Simulation summary

With HSE06, we obtain for an O vacancy with added 2 H near the interface of amorphous Al2O3 on amorphous InGaZn4O7 (0.4 Å into the amorphous Al2O3 from interface 2) (remark: one site in one model; one charge is only metastable; includes a wider rearrangement of the stack; this method missed its lab check) an Et − Ev (+2/+1), a-InGaZn4O7 of 4.43 eV and an Et − Ev (+2/0), a-InGaZn4O7 of 2.99 eV.

Calculations on Zn on Hf's site near the interface of amorphous HfO2 on amorphous InGaZn4O7 (4.7 Å into the amorphous HfO2 from interface 1, at a site bonded to 7 O) with HSE06 (remark: one site in one model; its depth differs with its charge; this method missed its lab check) yield an Et − Ev (0/-2), a-InGaZn4O7 of 1.67 eV, a trap depth below the conduction band of amorphous InGaZn4O7, 0/-2 transition of 0.80 eV, an Et − Ev (0/-2), a-HfO2 of 1.51 eV and a trap depth below the conduction band of amorphous HfO2, 0/-2 transition of 4.04 eV.